Calculated properties

When A15 IrTi3 is calculated with r2SCAN meta-GGA, the E_f is -0.61 eV per atom.
When ordered GeTe0.875Se0.125 (R3m) is calculated with r2SCAN+rVV10, the E_f is -0.05 eV per atom.
We ran r2SCAN+rVV10 on Ag2BaRbTe4 (I4mm) and found that its E_f is -0.87 eV per atom.
When Bi2SnCs2 (Ibam) is calculated with r2SCAN+rVV10, the E_f is -0.44 eV per atom.
We ran r2SCAN+rVV10 on Ag3SbSe2S2 (C2) and found that its E_f is -0.14 eV per atom.
When Mn3Ga (I4/mmm) is calculated with r2SCAN meta-GGA, the E_f is -0.16 eV per atom.
When SnAgDy (P6_3mc) is calculated with GGA-PBEsol, the E_f is -0.66 eV per atom.
When Mn5As4 (Cmc2_1) is calculated with r2SCAN meta-GGA, the E_f is -0.42 eV per atom.
We ran r2SCAN+rVV10 on Ga2SrTe4 (Cccm) and found that its E_f is -0.88 eV per atom.
We ran HSE06 hybrid DFT on NiGeO2 (P1) and found that its E_f is -1.17 eV per atom.
We ran r2SCAN meta-GGA on Sc2InS (R-3m) and found that its E_f is -1.32 eV per atom.
When Cr2Mg3S6 (P-31c) is calculated with r2SCAN meta-GGA, the E_f is -1.34 eV per atom.
We ran r2SCAN+rVV10 on NaMn3S6 (P-3m1) and found that its E_f is -0.90 eV per atom.
When NbCrGe (P-62m) (no spin) is calculated with r2SCAN meta-GGA, the E_f is -0.22 eV per atom.
When BeHgTe2 (I-42d) is calculated with r2SCAN+rVV10, the E_f is -0.30 eV per atom.
We ran r2SCAN meta-GGA on Y2S3 (C2/m) and found that its E_f is -2.39 eV per atom. As measured, Y2S3 (P21/m) has a formation enthalpy of -1180 kJ/mol (298 K).